Computed values

Q: What does GGA-PBE give for WN2 [P63/mmc] (+1.2% uniaxial strain along [0001]) (remark: without LO-TO splitting)?
A: The highest-frequency Γ mode without LO–TO splitting is 1048 cm-1.

Task: estimate the HSE result for a sheet of MnClI (remark: not the ground state; doubtful).
Answer: electron affinity 3.08 eV